Simulation summary

1. Mn₂Al₃ [I4/mmm]: r2SCAN absorptive part of the interband relative permittivity at 3 eV 16, absorptive part of the interband relative permittivity at 5 eV 11
2. BaCu2Ag [R-3m]: r2SCAN absorptive part of the interband relative permittivity at 3 eV 5.8, absorptive part of the interband relative permittivity at 5 eV 3.6
3. RhCu₆Zn [P6̄m2]: r2SCAN absorptive part of the interband relative permittivity at 0.5 eV 103, absorptive part of the interband relative permittivity at 0.75 eV 64, absorptive part of the interband relative permittivity at 1 eV 54, absorptive part of the interband relative permittivity at 1.25 eV 41, absorptive part of the interband relative permittivity at 1.5 eV 30, absorptive part of the interband relative permittivity at 2 eV 18
4. beta1-Cu₃Al: r2SCAN absorptive part of the interband relative permittivity at 0.5 eV 1.6, absorptive part of the interband relative permittivity at 0.75 eV 0.52, absorptive part of the interband relative permittivity at 1 eV 0.27, absorptive part of the interband relative permittivity at 1.25 eV 0.18, absorptive part of the interband relative permittivity at 1.5 eV 0.14, absorptive part of the interband relative permittivity at 2 eV 0.11